First-principles data

the BN/PbFI vdW heterojunction was studied in r2SCAN+rVV10, where its binding energy equals 12.5 meV/Å², its spacing equals 3.57 Å and its interface dipole equals -0.0869 eV.
Within r2SCAN+rVV10, the rhombohedral trifluoride-type AlF3(10−10)/CoAl(110) interface (remark: this method failed a lab check: a work of adhesion's change between two substrates) is found to have a work of separation of 0.160 J/m², a work of adhesion (at most twice the metal's surface energy) of 0.164 J/m² and a contact angle of 160 degrees.
Within r2SCAN+rVV10, YF3(010) [Pnma] on a SnTe(110) [Fm-3m] substrate is found to have a work of separation of 0.388 J/m², a shortest distance across of 2.76 Å and an interface dipole of 0.180 eV.
the Ba3V2O8(0001) [R-3m]/HfS2(0001) [P-3m1] heterojunction was studied in r2SCAN+rVV10 with HSE06 band edges, where its valence offset (film less substrate) equals 0.740 eV and its conduction offset (film less substrate) equals 4.24 eV.